Calculated properties

CuCoPtS$_4$ in No. 74, calculated at 600 K | DFT-r2SCAN | median mean free path of heat-carrying phonons 75 nm | median group velocity of heat-carrying phonons 2.9 km s⁻¹ | median relaxation time of heat-carrying phonons 25 ps
BaAu$_2$SiSe$_4$ in No. 23, calculated at 600 K | r²SCAN+rVV10 | median mean free path of heat-carrying phonons 4.5 nm | median group velocity of heat-carrying phonons 1.1 km s⁻¹ | median relaxation time of heat-carrying phonons 4.0 ps
InRuO$_4$ in No. 14, calculated at 300 K | DFT-r2SCAN | median mean free path of heat-carrying phonons 58 nm | median group velocity of heat-carrying phonons 3.3 km s⁻¹ | median relaxation time of heat-carrying phonons 15 ps
Gd7LuO12 in I212121, at 600 K | DFT-r2SCAN | median mean free path of heat-carrying phonons 62 nm | median group velocity of heat-carrying phonons 2.6 km s⁻¹ | median relaxation time of heat-carrying phonons 20 ps
MnGeO$_4$ in No. 65, calculated at 300 K | r²SCAN+U | median mean free path of heat-carrying phonons 74 nm | median group velocity of heat-carrying phonons 4.8 km s⁻¹ | median relaxation time of heat-carrying phonons 15 ps
CoTi$_4$(PO$_4$)$_6$ in No. 148, calculated at 600 K | r²SCAN+U | median mean free path of heat-carrying phonons 4.1 nm | median group velocity of heat-carrying phonons 3.1 km s⁻¹ | median relaxation time of heat-carrying phonons 1.2 ps
BaVO3Cl in Pnma, at 600 K | DFT-r2SCAN | median mean free path of heat-carrying phonons 1.9 nm | median group velocity of heat-carrying phonons 2.7 km s⁻¹ | median relaxation time of heat-carrying phonons 0.71 ps
CsSmSiS$_4$ in No. 19, calculated at 300 K | r²SCAN+rVV10 | median mean free path of heat-carrying phonons 14 nm | median group velocity of heat-carrying phonons 1.7 km s⁻¹ | median relaxation time of heat-carrying phonons 9.2 ps
In2GeS4 in Pnma, at 600 K | DFT-r2SCAN | median mean free path of heat-carrying phonons 12 nm | median group velocity of heat-carrying phonons 1.8 km s⁻¹ | median relaxation time of heat-carrying phonons 7.0 ps
tellurium-I, calculated at 600 K | r²SCAN+rVV10 | median mean free path of heat-carrying phonons 11 nm | median group velocity of heat-carrying phonons 1.6 km s⁻¹ | median relaxation time of heat-carrying phonons 6.3 ps
alpha-niobium(IV) oxide in No. 88, calculated at 300 K | DFT-r2SCAN | median mean free path of heat-carrying phonons 26 nm | median group velocity of heat-carrying phonons 3.6 km s⁻¹ | median relaxation time of heat-carrying phonons 7.3 ps
Mn$_2$PdO$_6$ in No. 12, calculated at 600 K | r²SCAN+U+rVV10 | median mean free path of heat-carrying phonons 41 nm | median group velocity of heat-carrying phonons 4.5 km s⁻¹ | median relaxation time of heat-carrying phonons 8.9 ps
6H-BaTcO$_3$ in No. 194, calculated at 600 K | DFT-r2SCAN | median mean free path of heat-carrying phonons 15 nm | median group velocity of heat-carrying phonons 3.0 km s⁻¹ | median relaxation time of heat-carrying phonons 5.6 ps
Ba$_2$YCr$_3$O$_7$ in No. 47, calculated at 300 K | r²SCAN+U | median mean free path of heat-carrying phonons 16 nm | median group velocity of heat-carrying phonons 3.1 km s⁻¹ | median relaxation time of heat-carrying phonons 7.4 ps
La3BS6 in Cmc21, at 600 K | DFT-r2SCAN | median mean free path of heat-carrying phonons 26 nm | median group velocity of heat-carrying phonons 2.2 km s⁻¹ | median relaxation time of heat-carrying phonons 8.6 ps
AgMn$_2$InSe$_4$ in No. 121, calculated at 300 K | r²SCAN+rVV10 | median mean free path of heat-carrying phonons 22 nm | median group velocity of heat-carrying phonons 1.5 km s⁻¹ | median relaxation time of heat-carrying phonons 14 ps